We ran r²SCAN+rVV10 on the band of the scissor of SiH2 bonded to C and Ge (one mode per cell) at the reacting site after the step SiH3CH3(g) → SiH2CH3* + H* (at neighbouring atoms of two dimers in one row (bare Ge and bare Ge)) on clean Si(001)-2×1 (2.4 nm² cell) (remark: the product may have lower forms) and found that its harmonic wavenumber is 936 cm-1 and its harmonic wavenumber with D in place of H is 688 cm-1.

When the band of the Si-O stretch of OH bonded to Si (mixed with the motion of the slab's own bonds; the 3rd highest in wavenumber of 3 such; one mode per cell) at the reacting site after the step O-H* + Si(nPr)(OMe)3 → O-Si(nPr)(OMe)2* + MeOH on α-cristobalite SiO2(101) with a single-silanol density of 4.9 nm⁻² (lateral cell size 1.6 nm²) is calculated with rev-vdW-DF2 (remark: such values missed their lab check in r2SCAN+rVV10; the product may have lower forms), the harmonic wavenumber is 879 cm-1.

We ran r²SCAN+rVV10 on the band of the rock of NH2 bonded to Si (4 modes per cell) at the reacting site before the step N-H* + SiMe3(NMe2) → N-SiMe2(NMe2)* + CH4 on (0001)-oriented β-Si3N4 with 6.0 NH2 and 6.0 NH surface species per nm² (lateral cell size 1.5 nm²) (remark: such values missed their lab check in r2SCAN+rVV10) and found that its harmonic wavenumber (intensity-weighted mean) is 872 cm-1 and its harmonic wavenumber with D in place of H is 687 cm-1.